{"formula": "monoclinic HfO2", "case": "Co on the Hf site (Co_Hf), charge -1, spin 2, about C1 symmetry, nucleus: O with 3 Hf at 2.12 to 2.21 Å and 1 Co at 2.26 Å, 2.26 Å from the atom with the most spin", "xc": "r²SCAN on HSE06 geometries", "e²qQ/h for ¹⁷O [MHz]": -1.13, "spin density integrated over the atom's Voronoi cell [electrons]": 0.065}